DFT results

## barium cobaltite (space group Pbcm, No. 57)
r2SCAN+U results
density: 5.31 g/cm³
energy above competing phases: 124 meV/atom
observed: BaCoO3 (BaNiO3 type, P63/mmc): density = 6.1 g/cm³

## RhBeB (space group F-43m)
r²SCAN results
density: 6.26 g/cm³
cohesive energy: 4.98 eV/atom
states at Fermi level: 0.31 per eV per atom

## Bi2GeTe4 (space group R-3m)
vdW-DF3-opt2 results
magnetic moment: 0.00 μB/atom

## Lu3K2CsO6 (space group C2/m, No. 12)
HSE results
theoretical band gap: 5.02 eV

## Lu3TaO7 (space group Pnma)
r2SCANh results
formation energy: -3.67 eV/atom

## K3PtH5 (space group P4/mbm)
r²SCAN results
volume: 17.2 Å³/atom

## ScZnLi3S4 (space group Pm, No. 6)
r²SCAN results
volume: 18.1 Å³/atom

## GeSeS (space group Pm, No. 6)
HSE results
theoretical least direct gap: 1.30 eV

## molybdenum trichloride (space group P6_3/mcm, No. 193)
r2SCAN+rVV10 results
theoretical least direct gap: 1.93 eV

## Li2SiTeO6 (space group C2221)
r2SCAN+rVV10 results
density: 4.43 g/cm³
cohesive energy: 4.87 eV/atom

## Sr2HfTiO6 (space group Fm-3m)
the Wannier-Mott model (on r2SCAN's masses and permittivity) results
binding energy of the exciton by the Wannier-Mott model: 0.261 eV
radius of the exciton by the Wannier-Mott model: 5.8 Å

## UCm2O5 (space group R-3m, No. 166)
r²SCAN results
formation energy: -3.55 eV/atom